First-principles data

With r²SCAN, we obtain for a Zn atom (bonded to 3 O and 1 H; to 4 O without the defect; 1.89 Å from the defect) at an O vacancy holding one H (charge +1; as H on metal; the missing O was bonded to 4 Zn; nearest metals Zn at 1.9 Å, Zn at 1.9 Å, Zn at 2.1 Å, Zn at 2.6 Å and Zn at 3.2 Å) in amorphous indium-zinc oxide (1:5 In:Zn) (remark: not checked against measurements; a learned potential made the glass; without the cell's charged background, about 0.2 eV higher per unit of positive charge; with the core hole its sign may differ) a Zn 1s BE shift (initial state only) vs. mean Zn BE of the defect-free film of 1.05 eV and an initial-state Zn 1s core-level binding energy shift relative to the same atom in the defect-free structure of 0.79 eV.

With r²SCAN, we obtain for a Zn atom (bonded to 5 O; 2.58 Å from the defect) at interstitial H (charge -1; as a hydroxyl; nearest metals In at 2.3 Å, In at 2.5 Å, Zn at 2.5 Å, Zn at 2.6 Å and Zn at 2.7 Å) in amorphous In-Ga-Zn oxide (In:Ga:Zn = 2:1:3) (remark: not checked against measurements; a learned potential made the glass; metals trap two of the electrons, and in HSE06 such forms are almost never as stable as charge +1; without the cell's charged background, about 0.2 eV higher per unit of positive charge; with the core hole its sign may differ) a Zn 1s BE shift (initial state only) vs. mean Zn BE of the defect-free film of 0.36 eV and an initial-state Zn 1s core-level binding energy shift relative to the same atom in the defect-free structure of 0.16 eV.

With r²SCAN, we obtain for a Zn atom (bonded to 4 O; 3.95 Å from the defect) at interstitial H (charge -1; as H on metal; nearest metals Zn at 1.7 Å, Zn at 1.8 Å, Zn at 2.3 Å, Zn at 2.4 Å and Zn at 2.7 Å) in amorphous Ga-Zn oxide (Ga:Zn = 1:1) (remark: not checked against measurements; a learned potential made the glass; usually not the lowest form at this charge; includes a lasting rearrangement of the glass; without the cell's charged background, about 0.2 eV higher per unit of positive charge; with the core hole its sign may differ) a Zn 1s BE shift (initial state only) vs. mean Zn BE of the defect-free film of 0.19 eV and an initial-state Zn 1s core-level binding energy shift relative to the same atom in the defect-free structure of -0.13 eV.

With r²SCAN, we obtain for a Zn atom (bonded to 4 O; 3.82 Å from the defect) at interstitial H (charge -1; as a hydroxyl; nearest metals Ga at 2.3 Å, Zn at 2.4 Å, Ga at 2.5 Å, Ga at 2.5 Å and Zn at 2.7 Å) in amorphous gallium-zinc oxide (2:1 Ga:Zn) (remark: not checked against measurements; a learned potential made the glass; metals trap two of the electrons; includes a lasting rearrangement of the glass; without the cell's charged background, about 0.2 eV higher per unit of positive charge; with the core hole its sign may differ) a Zn 1s BE shift (initial state only) vs. mean Zn BE of the defect-free film of 0.98 eV and an initial-state Zn 1s core-level binding energy shift relative to the same atom in the defect-free structure of 0.56 eV.

Calculations on a Zn atom (bonded to 4 O; 3.35 Å from the defect) at an O vacancy holding one H (charge -1; as H on metal; the missing O was bonded to 2 Ga and 1 Zn; nearest metals Zn at 1.8 Å, Ga at 1.9 Å, Ga at 2.1 Å, Zn at 2.7 Å and Ga at 3.4 Å) in amorphous Ga-Zn oxide (Ga:Zn = 1:2) with r²SCAN (remark: not checked against measurements; a learned potential made the glass; metals trap two of the electrons, and in HSE06 such forms are almost never as stable as charge +1; without the cell's charged background, about 0.2 eV higher per unit of positive charge; with the core hole its sign may differ) yield a Zn 1s BE shift (initial state only) vs. mean Zn BE of the defect-free film of 0.04 eV and an initial-state Zn 1s core-level binding energy shift relative to the same atom in the defect-free structure of 0.02 eV.

With r²SCAN, we obtain for a Zn atom (bonded to 4 O; to 5 O without the defect; 2.47 Å from the defect) at an O vacancy holding two H (charge +2; as one H on metal and a hydroxyl; the missing O was bonded to 1 In and 2 Zn; nearest metals Zn at 1.7 Å, In at 2.1 Å, Zn at 2.5 Å, In at 3.4 Å and In at 3.5 Å) in amorphous indium-zinc oxide (2:1 In:Zn) (remark: not checked against measurements; a learned potential made the glass; without the cell's charged background, about 0.2 eV higher per unit of positive charge; with the core hole its sign may differ) a Zn 1s BE shift (initial state only) vs. mean Zn BE of the defect-free film of 0.07 eV and an initial-state Zn 1s core-level binding energy shift relative to the same atom in the defect-free structure of 0.57 eV.

With r²SCAN, we obtain for a Zn atom (bonded to 4 O; 3.55 Å from the defect) at an O vacancy (charge 0; the missing O was bonded to 4 Zn; nearest metals Zn at 1.6 Å, Zn at 1.8 Å, Zn at 1.9 Å, Zn at 2.1 Å and Zn at 3.5 Å) in amorphous indium-zinc oxide (1:3 In:Zn) (remark: not checked against measurements; a learned potential made the glass; with the core hole its sign may differ) a Zn 1s BE shift (initial state only) vs. mean Zn BE of the defect-free film of 0.15 eV and an initial-state Zn 1s core-level binding energy shift relative to the same atom in the defect-free structure of 0.28 eV.

Calculations on a Zn atom (with a share of the trapped electrons; neighbours O at 1.99, 2.15 and 2.16 Å; nearest metal Zn at 2.76 Å; 1.79 Å from the defect) at an O vacancy (charge 0; the missing O was bonded to 4 Zn; nearest metals Zn at 1.5 Å, Zn at 1.8 Å, Zn at 1.9 Å, Zn at 2.5 Å and Zn at 3.3 Å) in amorphous gallium-zinc oxide (1:5 Ga:Zn) with r²SCAN (remark: not checked against measurements; a learned potential made the glass; with the core hole its sign may differ) yield a Zn 1s BE shift (initial state only) vs. mean Zn BE of the defect-free film of 1.17 eV and an initial-state Zn 1s core-level binding energy shift relative to the same atom in the defect-free structure of 1.23 eV.